First-principles data

formula & method & energy from the start [eV] \\
\hline
Si: silicon with 2 C added and 4 Si removed, in charge state −2, structure eb6c18 & PBEsol & -0.12 \\